Computed values

When defect complex of an oxygen vacancy and an added hydrogen atom near the a-Al2O3/a-SiO2 heterointerface (in the amorphous Al2O3, 0.6 Å away from interface 1) is calculated with r²SCAN (remark: one site in one model; the glass itself may hold the carrier; includes a wider rearrangement of the stack; the same calculation in HSE06 missed its lab check), the (+1/-1) charge transition level above the VBM of amorphous Al2O3 is 3.95 eV.